Simulation summary

triclinic ordered KInI$_{0.5}$Br$_{2.5}$ (P1) / SCAN+rVV10 (remark: doubtful: it includes the strain energy of another functional's geometry) / mixing energy relative to KInI$_{3}$ and KInBr$_{3}$ in the R3 structure 4.555 meV/atom
tetragonal SrRhCoAs$_{2}$ (I$\bar{4}$m2) / HSE / calculated E$_{g}$ 0.00 eV
CoPdSi (P4/nmm), (100) surface, 3.5 Å film / BEEF-vdW / magnetic moment 0.38 Bohr magnetons per atom
rhombohedral RbPdF$_{6}$ (R$\bar{3}$m) / GGA-PBEsol / bulk modulus K 16 GPa